{"formula": "amorphous In-Ga-Zn oxide (In:Ga:Zn = 1:4:1)", "case": "Ga atom (bonded to 4 O; to 5 O without the defect; 2.79 Å from the defect) at interstitial H (charge -1; as a hydroxyl; nearest metals Ga at 2.2 Å, Ga at 2.7 Å, Ga at 2.7 Å, Ga at 2.8 Å and In at 3.0 Å)", "xc": "LAK on r²SCAN geometries", "remark": "such values missed their lab check; a learned potential made the glass; metals trap two of the electrons, and in HSE06 such forms are almost never as stable as charge +1; includes a lasting rearrangement of the glass", "quadrupole coupling C_Q of ⁷¹Ga [MHz]": 28.4}
{"formula": "amorphous Ga-Zn oxide (Ga:Zn = 1:2)", "case": "Ga atom (bonded to 5 O at 1.81 to 2.21 Å), defect-free, quenched sample 7", "xc": "LAK on r²SCAN geometries", "remark": "such values missed their lab check; a learned potential made the glass", "quadrupole coupling C_Q of ⁷¹Ga [MHz]": 24.5}
{"formula": "amorphous indium gallium zinc oxide with an atomic ratio of In:Ga:Zn = 2:3:1", "case": "Ga atom (bonded to 3 O and 1 H; to 4 O without the defect; 1.56 Å from the defect) at an O vacancy with one H 2.9 Å away (charge -1; as H on metal; the missing O was bonded to 1 In and 2 Ga; the metals nearest to the vacant site are Ga at 1.4 Å, Ga at 1.6 Å, In at 2.2 Å, Ga at 2.8 Å and Ga at 3.5 Å)", "xc": "HSE06 on r²SCAN geometries", "remark": "such values missed their lab check; a learned potential made the glass; metals trap two of the electrons, and in HSE06 such forms are almost never as stable as charge +1", "quadrupole coupling C_Q of ⁷¹Ga [MHz]": -13.5}
{"formula": "amorphous indium gallium zinc oxide with an atomic ratio of In:Ga:Zn = 1:3:2", "case": "Ga atom (with a share of the trapped electrons; neighbours O at 1.88, 1.88 and 1.90 Å; nearest metal Zn at 2.49 Å; 1.61 Å from the defect) at an O vacancy with one H 3.6 Å away (charge -1; as H on metal; the missing O was bonded to 1 Ga and 3 Zn; the metals nearest to the vacant site are Zn at 1.2 Å, Ga at 1.6 Å, Zn at 2.4 Å, Ga at 3.0 Å and Ga at 3.5 Å)", "xc": "LAK on r²SCAN geometries", "remark": "such values missed their lab check; a learned potential made the glass; metals trap two of the electrons, and in HSE06 such forms are almost never as stable as charge +1; the sign means little, as η is near 1", "quadrupole coupling C_Q of ⁷¹Ga [MHz]": 17.7, "field-gradient asymmetry η": 0.92}
{"formula": "amorphous In-Ga oxide (In:Ga = 1:2)", "case": "Ga atom (neighbours O at 1.82, 1.86 and 1.92 Å; H at 1.57 Å; nearest metal Ga at 3.06 Å; 1.57 Å from the defect) at an O vacancy holding one H (charge -1; as H on metal; the missing O was bonded to 1 In and 2 Ga; nearest metals Ga at 1.8 Å, In at 2.1 Å, Ga at 2.4 Å, In at 3.0 Å and Ga at 3.6 Å)", "xc": "r2SCAN", "remark": "such values missed their lab check; a learned potential made the glass; it may ionize in a larger cell; metals trap two of the electrons, and in HSE06 such forms are almost never as stable as charge +1", "quadrupole coupling C_Q of ⁷¹Ga [MHz]": 20.7, "field-gradient asymmetry η": 0.43}
{"formula": "amorphous Ga2O3", "case": "Ga atom (bonded to 4 O; 3.08 Å from the defect) at an O vacancy holding one H (charge -1; as H on metal; the missing O was bonded to 3 Ga; nearest metals Ga at 1.4 Å, Ga at 1.5 Å, Ga at 2.6 Å, Ga at 2.8 Å and Ga at 3.4 Å)", "xc": "HSE06 on r²SCAN geometries", "remark": "such values missed their lab check; a learned potential made the glass; the structure isn't a minimum in HSE06; metals trap two of the electrons", "quadrupole coupling C_Q of ⁷¹Ga [MHz]": 30.4}
{"formula": "amorphous oxide of Ga and Zn in the atomic ratio 1:1", "case": "Ga atom (bonded to 5 O; to 4 O without the defect; 2.68 Å from the defect) at an O vacancy (charge +2; the missing O was bonded to 1 Ga and 2 Zn; nearest metals Zn at 1.9 Å, Ga at 2.4 Å, Zn at 2.4 Å, Ga at 2.7 Å and Zn at 2.8 Å)", "xc": "r2SCAN", "remark": "such values missed their lab check; a learned potential made the glass", "quadrupole coupling C_Q of ⁷¹Ga [MHz]": -13.5, "field-gradient asymmetry η": 0.66}
{"formula": "amorphous oxide of Ga and Zn in the atomic ratio 5:1", "case": "Ga atom (bonded to 4 O at 1.80 to 1.89 Å) (the 3rd highest in coupling of 3 such), pristine structure from quench run 7", "xc": "LAK on r²SCAN geometries", "remark": "such values missed their lab check; a learned potential made the glass", "quadrupole coupling C_Q of ⁷¹Ga [MHz]": -16.4}
{"formula": "amorphous oxide of In and Ga in the atomic ratio 1:5", "case": "Ga atom (with a share of the trapped electrons; neighbours O at 1.89, 1.91 and 1.94 Å; nearest metal Ga at 2.41 Å; 4.45 Å from the defect) at interstitial H (charge -1; as a hydroxyl; nearest metals Ga at 2.3 Å, Ga at 2.5 Å, Ga at 2.6 Å, Ga at 2.7 Å and Ga at 2.7 Å)", "xc": "r2SCAN", "remark": "such values missed their lab check; a learned potential made the glass; metals trap two of the electrons, and in HSE06 such forms are almost never as stable as charge +1; includes a lasting rearrangement of the glass", "quadrupole coupling C_Q of ⁷¹Ga [MHz]": -12.1, "field-gradient asymmetry η": 0.55}
{"formula": "amorphous indium gallium zinc oxide with an atomic ratio of In:Ga:Zn = 2:1:3", "case": "Ga atom (bonded to 5 O; 2.51 Å from the defect) at interstitial H (charge +1; as a hydroxyl; nearest metals Ga at 2.5 Å, In at 2.5 Å, Ga at 2.8 Å, Zn at 2.9 Å and In at 2.9 Å)", "xc": "LAK on r²SCAN geometries", "remark": "such values missed their lab check; a learned potential made the glass", "quadrupole coupling C_Q of ⁷¹Ga [MHz]": -7.9}
{"formula": "amorphous indium gallium zinc oxide with an atomic ratio of In:Ga:Zn = 1:2:1", "case": "Ga atom (bonded to 5 O; 3.19 Å from the defect) at interstitial H (charge -1; as H on metal; nearest metals Ga at 1.5 Å, Zn at 2.3 Å, Ga at 3.1 Å, Ga at 3.2 Å and Ga at 3.2 Å)", "xc": "r2SCAN", "remark": "such values missed their lab check; a learned potential made the glass; usually not the lowest form at this charge; the sign means little, as η is near 1", "quadrupole coupling C_Q of ⁷¹Ga [MHz]": -9.8, "field-gradient asymmetry η": 0.91}
{"formula": "amorphous oxide of Ga and Zn in the atomic ratio 2:1", "case": "Ga atom (neighbours O at 1.82, 1.83, 1.88 and 1.89 Å; nearest metal Zn at 2.85 Å; 3.8 Å from the defect) at interstitial H (charge +1; as a hydroxyl; nearest metals Ga at 2.3 Å, Zn at 2.6 Å, Zn at 2.6 Å, Ga at 3.0 Å and Zn at 3.3 Å)", "xc": "LAK on r²SCAN geometries", "remark": "such values missed their lab check; a learned potential made the glass", "quadrupole coupling C_Q of ⁷¹Ga [MHz]": 14.6, "field-gradient asymmetry η": 0.80}
{"formula": "amorphous indium gallium zinc oxide with an atomic ratio of In:Ga:Zn = 3:1:1", "case": "Ga atom (bonded to 4 O; 3.25 Å from the defect) at an O vacancy holding one H (charge +1; as H on metal; the missing O was bonded to 3 In; nearest metals In at 2.0 Å, In at 2.1 Å, In at 2.3 Å, Zn at 2.8 Å and Ga at 3.3 Å)", "xc": "HSE06 on r²SCAN geometries", "remark": "such values missed their lab check; a learned potential made the glass; includes a lasting rearrangement of the glass", "quadrupole coupling C_Q of ⁷¹Ga [MHz]": -18.2}
{"formula": "amorphous oxide of In and Ga in the atomic ratio 1:1", "case": "Ga atom (bonded to 4 O at 1.78 to 1.88 Å), pristine structure from quench run 8", "xc": "LAK on r²SCAN geometries", "remark": "such values missed their lab check; a learned potential made the glass", "quadrupole coupling C_Q of ⁷¹Ga [MHz]": -11.7}
{"formula": "amorphous oxide of Ga and Zn in the atomic ratio 1:5", "case": "Ga atom (bonded to 5 O; 3.76 Å from the defect) at interstitial H (charge -1; as a hydroxyl; nearest metals Zn at 2.3 Å, Zn at 2.3 Å, Zn at 2.4 Å, Zn at 2.4 Å and Zn at 2.5 Å)", "xc": "LAK on r²SCAN geometries", "remark": "such values missed their lab check; a learned potential made the glass; it may ionize in a larger cell; metals trap two of the electrons, and in HSE06 such forms are almost never as stable as charge +1; includes a lasting rearrangement of the glass", "quadrupole coupling C_Q of ⁷¹Ga [MHz]": 5.9}
{"formula": "amorphous indium gallium zinc oxide with an atomic ratio of In:Ga:Zn = 3:2:1", "case": "Ga atom (neighbours O at 1.83, 1.89, 1.95 and 2.08 Å; H at 1.79 Å; nearest metal In at 3.06 Å; 1.79 Å from the defect) at an O vacancy holding one H (charge +1; as H on metal; the missing O was bonded to 1 In, 1 Ga and 1 Zn; nearest metals Ga at 1.8 Å, In at 2.1 Å, Zn at 2.3 Å, Ga at 3.1 Å and In at 3.7 Å)", "xc": "r2SCAN", "remark": "such values missed their lab check; a learned potential made the glass", "quadrupole coupling C_Q of ⁷¹Ga [MHz]": -9.1, "field-gradient asymmetry η": 0.88}